Calculated properties

Ba3Mg2 (space group P-3m1); GGA-PBEsol; formation energy 0.04 eV/atom